{"compound": "gas-phase reaction SiH3N(CH3)2 → HN(CH3)2 + SiH2", "method": "PBE0-D3(BJ)", "abs(ν_imag) at the TS [cm-1]": 1540, "r(Si···N) of the scissile bond in the transition structure [Å]": 1.879, "r(Si···H) of the scissile bond in the transition structure [Å]": 1.606, "d(N–H) at the transition state for the incipient bond [Å]": 1.404}
{"compound": "Au(111) whose terrace holds 3.4 Cl atoms per nm²", "system": "etch step *AuCl2 + *Cl → AuCl3(g) (the Au is an adatom, and takes Cl from the terrace), 1.16 nm² supercell", "method": "RPBE//r2SCAN+rVV10", "remark": "not checked against measurements; the saddle may be that of another motion", "activation energy from the initial state [eV]": 0.75, "reverse activation energy from the adsorbed products [eV]": 0.10, "E_a,overall (largest rise from any state to a later one, incl. desorption) [eV]": 1.66}
{"compound": "clean TiN(100) surface", "system": "reaction HfI4 → HfI3* + I*, 10 Pa gas pressure, 1.16 nm² cell", "method": "transition-state theory on r2SCAN+rVV10", "remark": "this method missed its lab check on sticking probabilities; the product can fall back, so it assumes a further step that takes 1 s", "log₁₀ of the net reaction rate per surface site (s⁻¹) at 150 °C, side reactions ignored": -11.1, "log₁₀ of the net reaction rate per surface site (s⁻¹) at 250 °C, side reactions ignored": -8.9, "log₁₀ of the net reaction rate per surface site (s⁻¹) at 350 °C, side reactions ignored": -7.3, "log₁₀ of the net reaction rate per surface site (s⁻¹) at 450 °C, side reactions ignored": -6.2}
{"compound": "an isolated pair of neutral I and Ba atoms", "system": "lowest electronic state found, relative to the separate atoms", "method": "scalar-relativistic LDA", "remark": "not checked against measurements", "V(r = 2.4 Å) [eV]": -1.495, "V(r = 2.6 Å) [eV]": -3.148}